Simulation summary

Calculations on orthorhombic Cr1 Ni3 in Pmmm (under biaxial strain of +1.5% in the (001) plane, other dimensions fixed) with optB86b-vdW yield a net magnetic moment of 0.0 μB/atom. With GGA-PBEsol, we obtain for Nb2CoAl3 in Cmmm a net magnetic moment of 0.1 μB/atom. Calculations on tetragonal Al5 Co2 Ir2 Rh1 in P4/mmm (in the RhCo<sub>2</sub>Ni<sub>2</sub>Al<sub>5</sub> lattice) with GGA-PBEsol yield a net magnetic moment of 0.0 μB/atom. With mBEEF, we obtain for cubic Ru1 W1 in Pm-3m (in the TiRu lattice) a net magnetic moment of 0.4 μB/atom. Calculations on tetragonal Cr1 Cu2 in I4/mmm (in the CrAu<sub>2</sub> lattice) with BLYP yield a net magnetic moment of 0.0 μB/atom. With vdW-DF-C09, we obtain for monoclinic F5 Mn1 Mo1 in C2/c a net magnetic moment of 0.3 μB/atom. With HSE, we obtain for trigonal Cs2 H6 Mn1 Na1 in P-3m1 (spiral magnetic structure, 120° turn angle) a net magnetic moment of 0.0 μB/atom. Calculations on Pt4NiHg in P4/mmm with r²SCAN yield a net magnetic moment of 0.3 μB/atom.